Calculated properties

BaZn2As2 in P-3m1, under biaxial strain of +1% in the (0001) plane / PET-OMAD-S (machine-learned potential) / energy relative to the unstrained cell 1.484 meV/atom / mean in-plane stress, positive in tension 1.000 GPa